Calculated properties

SiMe3Cl adsorbed on fluorinated monoclinic HfO2(-111), with 18.3 F per nm², coverage 0.76 per nm², intact / RPA+rSE@PBEsol//r2SCAN+rVV10 (remark: not checked against measurements; the surface is metastable, as it has a lower form; a bond of the surface opens) / energy of adsorption, negative when adsorption is favorable: -0.54 eV